Calculated properties

- PbPtF<sub>6</sub> [R-3], constrained to the NiPbF<sub>6</sub> lattice: DFT (LDA) calculated bandgap 1.90 eV
- Ca<sub>2</sub>SiTe<sub>4</sub> [I-42m]: hybrid DFT (HSE06) calculated bandgap 2.18 eV
- ordered Zr<sub>0.5</sub>Ti<sub>0.5</sub>S<sub>2</sub> [Imma]: r²SCANh calculated bandgap 0.61 eV
- cubic barium hexafluorostannate (BaSnF₆) [Fm3̄m]: DD-r²SCANH+SOC (remark: doubtful: the k-points may have missed a band edge, or a crossing of bands) calculated bandgap 12.74 eV
- FrBrCl [C2/m], pressure: 2 GPa: hybrid DFT (HSE06) calculated bandgap 3.22 eV
- Rh<sub>2</sub>IrHf [P4/mmm]: DFT (LDA) calculated bandgap 0.00 eV
- Mg<sub>2</sub>K<sub>2</sub>Si<sub>2</sub>O<sub>7</sub> [P-31m], pressure: 4.5 GPa: SCAN0 calculated bandgap 8.55 eV
- InSc<sub>6</sub>N<sub>7</sub> [R-3]: EV93 calculated bandgap 0.85 eV